Calculated properties

With DFT (PBEsol), we obtain for a (010)-oriented surface of Rh2O3(II)-type Al2O3 (film 4.8 angstroms in thickness) a computed energy gap of 2.42 eV. As measured, bulk Al2O3 (α, R-3c) has a band gap of 8.8 eV (300 K).